ωB97M-V//ωB97X-D3(BJ) run on the gas-phase dissociation FeCp2⁺ → FeCp + Cp⁺ (remark: not checked against measurements; a ground state's spin is unsure) finished: energy of dissociation at 0 K = 6.13 eV
ωB97M-V//ωB97X-D3(BJ) run on the gas-phase dissociation Si(SiMe3)F3⁺ → SiF3 + SiMe3⁺ (remark: not checked against measurements) finished: energy of dissociation at 0 K = 0.43 eV
ωB97M-V//ωB97X-D3(BJ) run on gas-phase reaction Ni(CO)3(PF3)⁻ → Ni(CO)2(PF3)⁻ + CO (remark: not checked against measurements) finished: energy of dissociation at 0 K = 0.07 eV
ωB97M-V//ωB97X-D3(BJ) run on gas-phase dissociation ZnCl2(SMe2)⁺ (in loosely held pieces) → ZnCl(SMe2)⁺ + Cl (remark: not checked against measurements) finished: energy of dissociation at 0 K = 1.60 eV